Simulation summary

Compound  Case  Method  Remark  Interlayer spacing between layers 1 and 2 from the bottom (nearest atomic planes) [angstrom]  Interlayer spacing between layers 2 and 3 from the bottom (nearest atomic planes) [angstrom]  Interlayer spacing between layers 3 and 4 from the bottom (nearest atomic planes) [angstrom]  Interlayer spacing between layers 4 and 5 from the bottom (nearest atomic planes) [angstrom]
5-layer stack of WS2 in AbA BcB CbC BcB AbA stacking  sites labeled bottom to top, uppercase for anions and lowercase for cations  rev-vdW-DF2  not checked against measurements  3.051  3.055  3.055  3.051
5-layer stack of WSe2 in AbA BaB CbC BcB CbC stacking  sites labeled bottom to top, uppercase for anions and lowercase for cations  rev-vdW-DF2  not checked against measurements  3.177  3.187  3.179  3.178
5-layer stack of BN in Ab Ca Ac Ba Ab stacking  sites labeled bottom to top, uppercase for anions and lowercase for cations  r²SCAN+rVV10  -  3.275  3.273  3.262  3.285
5-layer stack of MoS2 in AbA CaC AcA CaC AcA stacking  sites labeled bottom to top, uppercase for anions and lowercase for cations  optB86b-vdW  not checked against measurements  3.048  3.058  3.058  3.058